{"formula": "InGaS₂Se", "sg": "No. 8", "xc": "PBEsol", "remark": "doubtful: the gap is so narrow that the bands may be inverted", "hole mass (harmonic mean over directions) [m_e]": 0.837}
{"formula": "MgPb₂SnS₄", "sg": "No. 12", "xc": "PBEsol", "remark": "doubtful: the gap is so narrow that the bands may be inverted", "hole mass (harmonic mean over directions) [m_e]": 0.257}
{"formula": "MgZn4Se5", "sg": "I-4", "xc": "r2SCAN", "hole mass (harmonic mean over directions) [m_e]": 0.332}
{"formula": "Ba₃SrAg₄Te₆", "sg": "No. 8", "xc": "PBEsol", "hole mass (harmonic mean over directions) [m_e]": 0.306, "shear modulus (Hill average) [GPa]": 18.16, "Young's modulus (Hill average) [GPa]": 47.12, "Poisson's ratio (Hill average)": 0.297, "longitudinal speed of sound in a polycrystal [km/s]": 3.127}
{"formula": "Sr₂HfS₄", "sg": "No. 139", "xc": "r2SCAN", "hole mass (harmonic mean over directions) [m_e]": 0.797}
{"formula": "BiGaS3", "sg": "P21/m", "xc": "r2SCAN", "hole mass (harmonic mean over directions) [m_e]": 1.558}
{"formula": "HgGeF₆", "sg": "No. 148", "xc": "r2SCAN", "hole mass (harmonic mean over directions) [m_e]": 3.211, "shear modulus (Hill average) [GPa]": 13.32, "Young's modulus (Hill average) [GPa]": 35.01, "elastic constant C11 [GPa]": 48.56, "elastic constant C12 [GPa]": 13.63}
{"formula": "Na₂LiInCl₆", "sg": "No. 146", "xc": "LDA", "remark": "doubtful", "hole mass (harmonic mean over directions) [m_e]": 1.849}
{"formula": "KLaZr₂O₆", "sg": "No. 44", "xc": "PBEsol", "remark": "doubtful", "hole mass (harmonic mean over directions) [m_e]": 5.220}
{"formula": "CuNCO", "sg": "Cmcm", "xc": "LDA", "hole mass (harmonic mean over directions) [m_e]": 0.986, "shear modulus (Hill average) [GPa]": 16.76, "Young's modulus (Hill average) [GPa]": 43.72, "highest zone-centre vibration of the computed cell [cm⁻¹]": 2154, "Poisson's ratio (Hill average)": 0.304}
{"formula": "Cd₃Zn₂S₄Se", "sg": "No. 160", "xc": "LDA", "hole mass (harmonic mean over directions) [m_e]": 0.341}
{"formula": "NaGaS₂", "sg": "No. 164", "xc": "LMBJ", "remark": "doubtful", "hole mass (harmonic mean over directions) [m_e]": 0.714}
{"formula": "KNaCa₂F₂Br₄", "sg": "No. 38", "xc": "LDA", "remark": "doubtful", "hole mass (harmonic mean over directions) [m_e]": 3.799}
{"formula": "Ba3Zr2PbO9", "sg": "P-3m1", "xc": "PBEsol", "remark": "doubtful", "hole mass (harmonic mean over directions) [m_e]": 1.200}
{"formula": "Rb₂SF₄Br₂", "sg": "No. 139", "xc": "r2SCAN", "remark": "doubtful", "hole mass (harmonic mean over directions) [m_e]": 0.609}
{"formula": "La₂Sr₂S₃OCl₂", "sg": "No. 6", "xc": "PBEsol", "remark": "doubtful", "hole mass (harmonic mean over directions) [m_e]": 2.326}
{"formula": "Y₂C₃N₆", "sg": "No. 12", "xc": "PBEsol", "remark": "doubtful", "hole mass (harmonic mean over directions) [m_e]": 1.454}
{"formula": "BeZn₂STeSe", "sg": "No. 5", "xc": "WC", "hole mass (harmonic mean over directions) [m_e]": 0.289}
{"formula": "ZnScAlSe₃Te", "sg": "No. 1", "xc": "WC", "hole mass (harmonic mean over directions) [m_e]": 0.905}
{"formula": "ScAuTe₂", "sg": "No. 166", "xc": "BLYP", "hole mass (harmonic mean over directions) [m_e]": 0.291}
{"formula": "MgYNO", "sg": "No. 26", "xc": "PBEsol", "remark": "doubtful", "hole mass (harmonic mean over directions) [m_e]": 0.506}
{"formula": "LiY₂O₃H", "sg": "No. 71", "xc": "r2SCAN", "hole mass (harmonic mean over directions) [m_e]": 0.819, "shear modulus (Hill average) [GPa]": 109.4, "Young's modulus (Hill average) [GPa]": 265.9, "Poisson's ratio (Hill average)": 0.215, "longitudinal speed of sound in a polycrystal [km/s]": 7.497}
{"formula": "ScSnIO₆", "sg": "No. 149", "xc": "MS1", "hole mass (harmonic mean over directions) [m_e]": 0.524}
{"formula": "SrCdOSe", "sg": "No. 186", "xc": "MS1", "hole mass (harmonic mean over directions) [m_e]": 0.431}